DFT results

chlorine substituting for oxygen in amorphous InGaZnO4 (at an O site originally bonded to Ga at 1.82 Å, In at 2.10 Å, In at 2.11 Å, Fermi level at the conduction band minimum, against ½Cl2 and ½O2) was studied in HSE06 (relaxed in HSE06) (remark: a learned potential made the glass; not checked against measurements; one site in one model), where its E_form, charge state +1 equals 1.20 eV and its E_form, charge state -1 equals 2.63 eV.
Within optB88-vdW//rev-vdW-DF2, SiH2I adsorbed on Mo/Si-terminated tetragonal MoSi2(110) (remark: the same calculation in rev-vdW-DF2 missed its lab check; some starts fell apart, so it may be short-lived) is found to have an E_f [SiH4(g)/HI(g)/H2(g) reference] of -2.39 eV.
AlH(CH3)2Cl adsorbed on the Al/Ni-terminated NiAl(110) surface was studied in rev-vdW-DF2 (remark: this method missed its lab check; some starts fell apart, so it may be short-lived), where its E_form using solid Al and CH4, HCl and H2 gases as references equals -0.63 eV.
amorphous gallium zinc oxide (Ga:Zn = 1:2 in atomic ratio) with interstitial oxygen (at a site where it rests at charge 0 as a peroxide ion, with O bonded to Zn at 1.92 Å, Zn at 2.08 Å, and O bonded to Ga at 1.88 Å, Zn at 2.03 Å, Fermi level at the conduction band minimum, against ½O2) was studied in DD-PBE0 (remark: a learned potential made the glass; not checked against measurements, and a related check on crystals missed; one site in one model), where its E_form, charge state 0 equals 0.89 eV.
Within rev-vdW-DF2, CH3N(CH2)CH3(ads) on Ir(111) (remark: this method missed its lab check) is found to have an E_f [CH4(g)/NH3(g)/H2(g) reference] of 1.41 eV.
Within rev-vdW-DF2, Al(Me-amd)Cl adsorbed on Al/Co-terminated CoAl(110) (Me-amd: N,N'-dimethylacetamidinate) (remark: this method missed its lab check) is found to have an E_f [Al(s)/CH4(g)/NH3(g)/HCl(g)/H2(g) references] of 0.28 eV.
surface-bound Ni(CH3N(CH3)CHCH(CH3)O) on NiSi (111), Ni/Si-terminated was studied in r²SCAN+rVV10//rev-vdW-DF2 (remark: the same calculation in rev-vdW-DF2 missed its lab check), where its E_f [Ni(s)/CH4(g)/H2O(g)/NH3(g)/H2(g) references] equals 2.68 eV.
CCHC(C)O adsorbed on Ru(10-11) was studied in optB88-vdW//rev-vdW-DF2 (remark: the same calculation in rev-vdW-DF2 missed its lab check), where its E_f [CH4(g)/H2O(g)/H2(g) reference] equals 4.06 eV.
Within HSE06, amorphous indium gallium zinc oxide (In:Ga:Zn = 1:2:1 in atomic ratio) with interstitial fluorine (at a site where it rests at charge -1 as a fluoride ion, with F bonded to Ga at 2.01 Å, In at 2.40 Å, Fermi level at the conduction band minimum, against ½F2) (remark: a learned potential made the glass; not checked against measurements; one site in one model) is found to have an E_form, charge state -1 of -3.18 eV.
Within optB88-vdW//rev-vdW-DF2, the RhO(acac) adsorbate on Rh(211) (acac: acetylacetonate) (remark: the same calculation in rev-vdW-DF2 missed its lab check) is found to have an E_form using solid Rh and CH4, H2O and H2 gases as references of 3.87 eV.
SiCl surface species on a Mo5Si3(110) slab with silicon termination was studied in optB88-vdW//rev-vdW-DF2 (remark: the same calculation in rev-vdW-DF2 missed its lab check), where its E_f [SiH4(g)/HCl(g)/H2(g) reference] equals -1.44 eV.
Within rev-vdW-DF2, Ta(NH2)Cl3 on N-terminated ε-TaN(10-11) (remark: this method missed its lab check; some starts fell apart, so it may be short-lived) is found to have an E_form using solid Ta and HCl, NH3 and H2 gases as references of -7.11 eV.
SiClN(CH3)2 surface species on a NiSi2(111) slab with silicon termination was studied in rev-vdW-DF2 (remark: this method missed its lab check), where its ΔEf (references: CH4(g), NH3(g), SiH4(g), HCl(g), H2(g)) equals -0.27 eV.
Within r2SCAN, a near-interfacial V_Si center in a Si4O5N2-on-Si(001) stack (3.3 Å into the Si from interface 2, at a site bonded to 4 Si, Fermi level at the VBM of Si, against Si) (remark: one site in one model; includes a wider rearrangement of the stack; not converged with the cell's size; not checked against measurements) is found to have an E_form(q = +2) of 3.00 eV.
Within HSE06, substitutional F on the O site in amorphous In-Zn-O (In:Zn = 2:1) (at an O site originally bonded to In at 2.05 Å, In at 2.11 Å, In at 2.13 Å, Fermi level at the conduction band minimum, against ½F2 and ½O2) (remark: a learned potential made the glass; not checked against measurements; one site in one model) is found to have an E_form, charge state +1 of -1.25 eV and an E_form, charge state -1 of -0.16 eV.
SiBr2CH3 surface species on a Mo3Si(110) slab with silicon termination was studied in rev-vdW-DF2 (remark: this method missed its lab check), where its formation energy relative to CH4(g), SiH4(g), HBr(g) and H2(g) equals -2.95 eV.
Within r²SCAN+rVV10//rev-vdW-DF2, Al(C2H5) adsorbed on Al-terminated γ-TiAl(110) (remark: the same calculation in rev-vdW-DF2 missed its lab check; the slab's lower magnetic state isn't used) is found to have a ΔEf (vs. Al(s), CH4(g), H2(g)) of 0.50 eV.
Within HISS, substitutional N on the O site in amorphous Ga-Zn-O (Ga:Zn = 5:1) (at an O site originally bonded to Ga at 1.85 Å, Ga at 1.85 Å, Ga at 1.89 Å, Fermi level at the conduction band minimum, against ½N2 and ½O2) (remark: a learned potential made the glass; not checked against measurements, and a related check on crystals missed; one site in one model) is found to have an E_form, charge state +1 of 5.87 eV and an E_form, charge state -1 of 2.78 eV.
substitutional N on the O site in amorphous In-Ga-O (In:Ga = 3:1) (at an O site originally bonded to Ga at 1.84 Å, Ga at 1.88 Å, In at 2.18 Å, Fermi level at the conduction band minimum, against ½N2 and ½O2) was studied in HISS (remark: a learned potential made the glass; not checked against measurements, and a related check on crystals missed; one site in one model), where its E_form, charge state +1 equals 5.86 eV and its E_form, charge state -1 equals 4.03 eV.
Within HISS, interstitial H near the Si3N4/Si(001) interface (0.3 Å into the Si from interface 2, bonded to 1 N at charge +1, bonded to 1 Si at charge -1, Fermi level at the VBM of Si, against H2 molecules) (remark: one site in one model; the H stays a proton, with its electrons on the stack's own atoms; not checked against measurements) is found to have an E_form(q = 0) of 0.37 eV.
CHCCCHO(ads) on Mo(110) was studied in rev-vdW-DF2 (remark: this method missed its lab check), where its E_f [CH4(g)/H2O(g)/H2(g) reference] equals 2.85 eV.
an O vacancy near the interface of amorphous HfO2 on amorphous In3GaZn2O8 (2.0 Å into the amorphous HfO2 from interface 1, at a site bonded to 2 Hf + 1 Zn, Fermi level at the VBM of amorphous In3GaZn2O8, against O2 molecules) was studied in HSE06 (remark: one site in one model; a lower structure may be missing; not checked against measurements), where its E_form(q = +2) equals -0.56 eV.
a peroxide-type STH defect (q = +2) in a-InGaZnO (In/Ga/Zn = 1/3/6) (on atoms within a few Å of an O site at the top of the valence band, originally bonded to Zn at 1.83 Å, Zn at 1.84 Å, Zn at 1.89 Å, Fermi level at the conduction band minimum, against the perfect film) was studied in HSE06 (remark: a learned potential made the glass; not checked against measurements, and a related check on crystals missed; one site in one model), where its E_form, charge state +2 equals 4.51 eV.
a peroxide-type STH defect (q = +2) in a-InGaZnO (In/Ga/Zn = 1/4/1) (on atoms within a few Å of an O site at the top of the valence band, originally bonded to Ga at 1.86 Å, Zn at 2.01 Å, Zn at 2.03 Å, Zn at 2.19 Å, Fermi level at the conduction band minimum, against the perfect film) was studied in HISS (remark: a learned potential made the glass; not checked against measurements, and a related check on crystals missed; one site in one model), where its E_form, charge state +2 equals 4.99 eV.